DFT results

O on N's site in a stack of amorphous HfO2 between TiN(001) electrodes with 5.2 more O per nm², in the electrode's outer plane at interface 1, at a site bonded to 1 Hf + 5 Ti, 8.6×10¹³ per cm²; HSE06 hybrid DFT (remark: one site in one model; not checked against measurements); formation energy at the metal gate Fermi level, chemical potentials from O2 and N2 molecules: -2.29 eV